{"formula": "InGaSe2", "sg": "Cc", "xc": "SevenNet-l3i5 (machine-learned potential)", "volume per atom [Å³ per atom]": 28}
{"formula": "V2Mn3", "sg": "I4/mmm, No. 139", "xc": "r²SCAN", "remark": "doubtful: a missing or small moment may come from starting with too little spin, or none", "volume per atom [Å³ per atom]": 11}